Within RPBE on rescaled r²SCAN geometries, a free-standing [100] nanowire (d = 0.55 nm) of TiSi2 [No. 63] (modeled as a periodic Ti2Si4 cell of 6 atoms) (remark: not checked against measurements) is found to have an excess energy over the bulk crystal (0 K) of 1.231 eV/atom and an excess energy per nominal surface area (0 K) of 1.89 J/m². A freestanding 3.03-nm-thick (110)-oriented thin film of Cu [No. 225] (24-layer slab) was studied in PBEsol on rescaled r²SCAN geometries (remark: not checked against measurements), where its excess energy over the bulk crystal (0 K) equals 0.087 eV/atom and its excess energy per nominal surface area (0 K) equals 1.87 J/m². A freestanding 0.21-nm-thick (0001)-oriented thin film of VSi2 [No. 180] (1-atom-thick layer) was studied in DFT (r2SCAN) (remark: not checked against measurements; magnetic here, unlike the bulk, perhaps spuriously), where its excess energy over the bulk crystal (0 K) equals 1.468 eV/atom and its excess energy per nominal surface area (0 K) equals 1.98 J/m². Within DFT (r2SCAN), a free-standing [110] nanowire (d = 0.48 nm) of WSi2 [No. 139] (modeled as a periodic W2Si4 cell of 6 atoms) (remark: not checked against measurements; partly reconstructed from the ideal cut; magnetic here, unlike the bulk, perhaps spuriously) is found to have an excess energy over the bulk crystal (0 K) of 1.564 eV/atom and an excess energy per nominal surface area (0 K) of 2.22 J/m². A freestanding 1.76-nm-thick (11-20)-oriented thin film of Ru [No. 194] (13-layer slab) was studied in PBEsol on rescaled r²SCAN geometries (remark: not checked against measurements), where its excess energy over the bulk crystal (0 K) equals 0.368 eV/atom and its excess energy per nominal surface area (0 K) equals 3.87 J/m². Within RPBE on rescaled r²SCAN geometries, a freestanding 0.52-nm-thick (100)-oriented thin film of NbAs [No. 109] (3-layer slab) (remark: not checked against measurements) is found to have an excess energy over the bulk crystal (0 K) of 0.883 eV/atom and an excess energy per nominal surface area (0 K) of 2.05 J/m². A free-standing 1.76 nm thick (11-20) film of TaN [P-6m2] (12 atomic layers) was studied in PBEsol on rescaled r²SCAN geometries (remark: not checked against measurements), where its excess energy over the bulk crystal (0 K) equals 0.263 eV/atom and its excess energy per nominal surface area (0 K) equals 3.47 J/m². Within RPBE on rescaled r²SCAN geometries, a free-standing 0.62 nm diameter [100] nanowire of Mo [Im-3m] (6 atoms per repeat) (remark: not checked against measurements) is found to have an excess energy over the bulk crystal (0 K) of 1.714 eV/atom and an excess energy per nominal surface area (0 K) of 2.66 J/m². A free-standing 0.84 nm thick (110) film of RuAl [Pm-3m] (4 atomic layers) was studied in DFT (r2SCAN) (remark: not checked against measurements; magnetic here, unlike the bulk, perhaps spuriously), where its excess energy over the bulk crystal (0 K) equals 0.475 eV/atom and its excess energy per nominal surface area (0 K) equals 2.42 J/m². Within DFT (r2SCAN), a freestanding 0.92-nm-thick (111)-oriented thin film of TiAl [No. 123] (4 atomic layers thick, indices refer to the four-atom unit cell) (remark: not checked against measurements; magnetic here, unlike the bulk, perhaps spuriously) is found to have an excess energy over the bulk crystal (0 K) of 0.371 eV/atom and an excess energy per nominal surface area (0 K) of 1.71 J/m². A freestanding 0.52-nm-thick (100)-oriented thin film of Co [No. 225] (3-layer slab) was studied in RPBE on rescaled PBEsol geometries (remark: not checked against measurements), where its excess energy over the bulk crystal (0 K) equals 0.589 eV/atom and its excess energy per nominal surface area (0 K) equals 2.25 J/m². A free-standing [111] nanowire (d = 0.81 nm) of RhAl [No. 221] (modeled as a periodic Al10Rh10 cell of 20 atoms) was studied in DFT (r2SCAN) (remark: not checked against measurements), where its excess energy over the bulk crystal (0 K) equals 0.983 eV/atom and its excess energy per nominal surface area (0 K) equals 2.41 J/m². A freestanding 0.44-nm-thick (110)-oriented thin film of Ag [No. 225] (3-layer slab) was studied in DFT (r2SCAN) (remark: not checked against measurements), where its excess energy over the bulk crystal (0 K) equals 0.537 eV/atom and its excess energy per nominal surface area (0 K) equals 1.08 J/m². A freestanding 1.11-nm-thick (110)-oriented thin film of Pt [No. 225] (8-layer slab) was studied in r²SCAN on rescaled PBEsol geometries (remark: not checked against measurements), where its excess energy over the bulk crystal (0 K) equals 0.358 eV/atom and its excess energy per nominal surface area (0 K) equals 2.09 J/m². A free-standing [111] nanowire (d = 0.78 nm) of Al3Sc [No. 221] (modeled as a periodic Al15Sc5 cell of 20 atoms) was studied in RPBE on rescaled r²SCAN geometries (remark: not checked against measurements; run without spin, though it may be magnetic), where its excess energy over the bulk crystal (0 K) equals 0.796 eV/atom and its excess energy per nominal surface area (0 K) equals 1.43 J/m². Within RPBE on rescaled r²SCAN geometries, a free-standing [001] nanowire (d = 0.65 nm) of CuAl2 [No. 140] (modeled as a periodic Al7Cu4 cell of 11 atoms) (remark: not checked against measurements; partly reconstructed from the ideal cut) is found to have an excess energy over the bulk crystal (0 K, surplus atoms referred to Cu metal) of 0.664 eV/atom and an excess energy per nominal surface area (0 K, surplus atoms referred to Cu metal) of 1.15 J/m². Within DFT (r2SCAN), a free-standing 0.46 nm diameter [010] nanowire of PtSi [Pnma] (4 atoms per repeat, as Pt2Si2) (remark: not checked against measurements; the relaxation wasn't fully converged; magnetic here, unlike the bulk, perhaps spuriously) is found to have an excess energy over the bulk crystal (0 K) of 1.364 eV/atom and an excess energy per nominal surface area (0 K) of 1.67 J/m². A free-standing 0.42 nm thick (100) film of TiN [Fm-3m] (2 atomic layers) was studied in RPBE on rescaled r²SCAN geometries (remark: not checked against measurements), where its excess energy over the bulk crystal (0 K) equals 0.311 eV/atom and its excess energy per nominal surface area (0 K) equals 1.09 J/m². Within r²SCAN on rescaled PBEsol geometries, a freestanding 0.73-nm-thick (111)-oriented thin film of CoAl [No. 221] (9 atomic planes thick, aluminum outermost on each side) (remark: not checked against measurements) is found to have an excess energy over the bulk crystal (0 K, surplus atoms referred to Al metal) of 0.399 eV/atom and an excess energy per nominal surface area (0 K, surplus atoms referred to Al metal) of 2.09 J/m². Within RPBE on rescaled r²SCAN geometries, a free-standing [111] nanowire (d = 0.57 nm) of Nb [No. 229] (4 atoms per unit cell) (remark: not checked against measurements) is found to have an excess energy over the bulk crystal (0 K) of 1.845 eV/atom and an excess energy per nominal surface area (0 K) of 2.27 J/m². Within PBEsol on rescaled r²SCAN geometries, a freestanding 0.78-nm-thick (001)-oriented thin film of MoSi2 [No. 139] (slab of 6 atomic layers cleaved to leave Si 1.29 Å above the underlying Mo plane on each face) (remark: not checked against measurements) is found to have an excess energy over the bulk crystal (0 K) of 0.548 eV/atom and an excess energy per nominal surface area (0 K) of 2.58 J/m². A freestanding 0.41-nm-thick (111)-oriented thin film of NiAl [No. 221] (5 atomic planes thick, aluminum outermost on each side) was studied in RPBE on rescaled r²SCAN geometries (remark: not checked against measurements), where its excess energy over the bulk crystal (0 K, surplus atoms referred to Al metal) equals 0.477 eV/atom and its excess energy per nominal surface area (0 K, surplus atoms referred to Al metal) equals 1.30 J/m². Within DFT (r2SCAN), a freestanding 1.19-nm-thick (111)-oriented thin film of W [No. 229] (13-layer slab) (remark: not checked against measurements) is found to have an excess energy over the bulk crystal (0 K) of 0.644 eV/atom and an excess energy per nominal surface area (0 K) of 3.85 J/m². A free-standing 1.32 nm diameter [100] nanowire of Au [Fm-3m] (32 atoms per repeat) was studied in DFT (r2SCAN) (remark: not checked against measurements), where its excess energy over the bulk crystal (0 K) equals 0.381 eV/atom and its excess energy per nominal surface area (0 K) equals 1.14 J/m². A free-standing [110] nanowire (d = 0.78 nm) of NbP [No. 109] (modeled as a periodic Nb7P7 cell of 14 atoms) was studied in PBEsol on rescaled r²SCAN geometries (remark: not checked against measurements), where its excess energy over the bulk crystal (0 K) equals 1.206 eV/atom and its excess energy per nominal surface area (0 K) equals 2.38 J/m². A freestanding 4.04-nm-thick (111)-oriented thin film of NiSi2 [No. 225] (slab of 39 atomic layers cleaved to leave Si 0.78 Å above the underlying Ni plane on each face) was studied in PBEsol on rescaled r²SCAN geometries (remark: not checked against measurements), where its excess energy over the bulk crystal (0 K) equals 0.050 eV/atom and its excess energy per nominal surface area (0 K) equals 1.23 J/m². A free-standing [110] nanowire (d = 0.95 nm) of PtAl [No. 198] (modeled as a periodic Al17Pt17 cell of 34 atoms) was studied in RPBE on rescaled r²SCAN geometries (remark: not checked against measurements; partly reconstructed from the ideal cut), where its excess energy over the bulk crystal (0 K) equals 0.667 eV/atom and its excess energy per nominal surface area (0 K) equals 1.71 J/m². A free-standing 0.23 nm thick (112) film of Al3Ti [I4/mmm] (D022 structure, 1 atomic layer) was studied in PBEsol on rescaled r²SCAN geometries (remark: not checked against measurements), where its excess energy over the bulk crystal (0 K) equals 1.444 eV/atom and its excess energy per nominal surface area (0 K) equals 1.70 J/m². Within DFT (r2SCAN), a freestanding 1.83-nm-thick (100)-oriented thin film of ZrN [No. 225] (8-layer slab) (remark: not checked against measurements) is found to have an excess energy over the bulk crystal (0 K) of 0.126 eV/atom and an excess energy per nominal surface area (0 K) of 1.54 J/m². A free-standing 0.8 nm thick (0001) film of MoP [P-6m2] (5 atomic layers, both faces P-terminated) was studied in PBEsol on rescaled r²SCAN geometries (remark: not checked against measurements), where its excess energy over the bulk crystal (0 K, surplus atoms referred to black P) equals 0.347 eV/atom and its excess energy per nominal surface area (0 K, surplus atoms referred to black P) equals 1.55 J/m². A free-standing 0.21 nm thick (100) film of Cu3Al [Pmmn] (with the a axis shorter than b, 1 atomic layer) was studied in RPBE on rescaled r²SCAN geometries (remark: not checked against measurements), where its excess energy over the bulk crystal (0 K) equals 0.701 eV/atom and its excess energy per nominal surface area (0 K) equals 0.93 J/m². A freestanding 0.65-nm-thick (112)-oriented thin film of TaP [No. 109] (6 atomic planes, top and bottom surfaces differ, upper one terminated by Ta) was studied in RPBE on rescaled r²SCAN geometries (remark: not checked against measurements), where its excess energy over the bulk crystal (0 K) equals 0.629 eV/atom and its excess energy per nominal surface area (0 K) equals 2.06 J/m².